Computed values

With PET-OMat-S (machine-learned potential), we obtain for monoclinic MgMnCu4Si2S8 (Pm, monoclinic) an arithmetic mean of the Voigt and Reuss shear moduli of 29.21 GPa, a Young's modulus E in the Hill approximation of 77.65 GPa, an ω_max(Γ) of the simulation cell of 498.5 cm⁻¹, an excess enthalpy over a mechanical mixture of Pmn21 MgCu2SiS4 and Pmn21 MnCu2SiS4 of 0.167 meV per atom, an isotropic Poisson ratio (VRH) of 0.329 and a speed of sound (longitudinal, polycrystalline) of 5.665 km s⁻¹.
Calculations on monoclinic K2Li2PbO4 (C2/m, monoclinic) with MACE-MPA-0 (machine-learned potential) yield an arithmetic mean of the Voigt and Reuss shear moduli of 26.04 GPa, a Young's modulus E in the Hill approximation of 68.02 GPa, an isotropic Poisson ratio (VRH) of 0.306, a speed of sound (longitudinal, polycrystalline) of 4.453 km s⁻¹, a shear sound speed (polycrystalline) of 2.354 km s⁻¹ and a Debye temperature from elastic wave velocities of 323.0 K.
Calculations on monoclinic Po3TeSe8 (P2/m, monoclinic) with vdW-DF2 yield an arithmetic mean of the Voigt and Reuss shear moduli of 10.82 GPa, a Young's modulus E in the Hill approximation of 28.13 GPa, an ω_max(Γ) of the simulation cell of 176.4 cm⁻¹, an excess enthalpy over a mechanical mixture of R-3m TeSe2 and R-3m PoSe2 of 1.304 meV per atom and an isotropic Poisson ratio (VRH) of 0.300.
Calculations on trigonal ordered K0.5Li2.5Bi (P3m1, trigonal) with PET-OMat-S+D3(BJ) (machine-learned potential) yield an arithmetic mean of the Voigt and Reuss shear moduli of 13.74 GPa, a Young's modulus E in the Hill approximation of 33.54 GPa, an elastic tensor component C11 of 54.18 GPa, an elastic tensor component C12 of 12.27 GPa, an elastic tensor component C13 of 5.55 GPa and an elastic tensor component C33 of 32.54 GPa.